First-principles data

GeV3O9 (Cc)
functional: r2SCAN+U
remark: the magnetic order is undecided
highest magnetic moment on any atom: 0.65 μ_B
saturation magnetization: 0.07 T
lowest energy among non-FM spin configurations, referenced to FM: 0.3 meV per magnetic atom

CaAl₂O₄ (P2₁/m)
functional: r²SCAN
elastic shear modulus: 83 GPa
Young's modulus of elasticity: 212 GPa